wurtzite BeO [No. 186], B–vacancy complex (B_Be–V_O), trigonal C_3v center, charge q = +1 by DFT-r2SCAN -> interatomic distance d_B–O from the defect B, averaged over 3 adjacent O atoms 1.532 angstrom, net spin magnetic moment 0 μB